Computed values

Formula & Symmetry & Case & Method & 50% thermal conductivity accumulation frequency at 100 nm grain size [1/cm] & 90% thermal conductivity accumulation frequency at 100 nm grain size [1/cm] \\
\hline
MgLa$_{4}$Si$_{3}$O$_{13}$ & P6$_{3}$ & temp. 600 K & r2SCAN & 56 & 459 \\
K$_{2}$MnSe$_{2}$O$_{6}$ & R$\bar{3}$m & temp. 300 K & r²SCAN+U & 76 & 235 \\
V$_{3}$O$_{7}$ & C2/c & temp. 600 K & r²SCAN+U & 82 & 549 \\
hexagonal cesium thallium yttrium sulfide CsTlY₂S₄ & P6̄m2 & at a temperature of 600 K & r²SCAN+rVV10 & 96 & 157 \\
NiP2O6 & C2/c & at 600 K & r²SCAN+U & 127 & 722 \\
MnMgCu$_{2}$S$_{4}$ & I$\bar{4}$2m & temp. 300 K & r2SCAN & 54 & 116 \\
MnCoO$_{4}$ & Pmc2$_{1}$ & temp. 300 K & r²SCAN+U+rVV10 & 183 & 333 \\
YbAl$_{3}$B$_{4}$O$_{12}$ & R32 & temp. 600 K & r2SCAN & 161 & 420 \\